compound  space group  theory  calculated bandgap energy [eV]
RuAgRh₂  P3m1  vdW-DF2  0.0